Computed values

reduced-density amorphous InGaZnO4 (ρ = 5.24 g cm⁻³), O atom (bonded to 2 In, 1 Ga and 1 Zn; 2.02 Å from the defect) at interstitial H (charge -1; as a hydroxyl; nearest metals Ga at 2.4 Å, Zn at 2.5 Å, Ga at 2.6 Å, Zn at 2.6 Å and Zn at 3.0 Å) by r2SCAN (remark: not checked against measurements; a learned potential made the glass; metals trap two of the electrons, and in HSE06 such forms are almost never as stable as charge +1; includes a lasting rearrangement of the glass; without the cell's charged background, about 0.2 eV higher per unit of positive charge; with the core hole its sign may differ) → O 1s binding energy shift in the initial-state approximation, relative to the O mean in the pristine film 0.30 eV, O 1s binding energy shift in the initial-state approximation, relative to the same atom without the defect 0.21 eV